Calculated properties

Calculations on the aqueous conversion of [Sn(NH2OH)2(H2O)2]²⁺ (distorted seesaw, singlet, ligand bound by 2 O on N, protonated at amine N ×2) to [Sn(NH2OH)2(H2O)]²⁺ (trigonal pyramidal, singlet, ligand bound by 2 O on N, protonated at amine N ×2) (balanced by liquid water; ligand, in any protonation state: hydroxylamine) with ωB97M-V/SMD//B3LYP-D4 with no outer waters (remark: not checked against measurements) yield a standard Gibbs energy change at 25 °C of 3.6 kJ/mol.